GGA-PBEsol predicts that a neutral Fr vacancy in Fr2RbGaF6 (space group Fm-3m) (30-atom cell, from the pure elements) has a formation energy of 6.30 eV.
r2SCAN+SOC predicts that a neutral Se vacancy (site 1 of 2) in CaMg5Se6 (space group C2/m) (36-atom cell, from the pure elements) (remark: doubtful: it includes the strain energy of another functional's geometry) has a formation energy of 4.62 eV.
GGA-PBEsol gives the neutral Va_{Co} defect (site 1 of 3) in Ti2MoCo9 (space group R3m) (36-atom cell, from the pure elements) a formation energy of 2.05 eV.
PET-OMat-S (machine-learned potential) predicts that the neutral Va_{Ni} defect (next to 4 Cr and 8 Ni) in CrNi6Sb (space group P4/mmm) (32-atom cell, from the pure elements) has a formation energy of 2.11 eV.